Calculated properties

PBE gives a C54 TiSi₂(100) slab (Fddd, no. 70) (film 5.9 angstroms in thickness) a work function Φ of 4.0 eV. As measured, TiSi2 (Fddd) has a work function of 3.95 eV.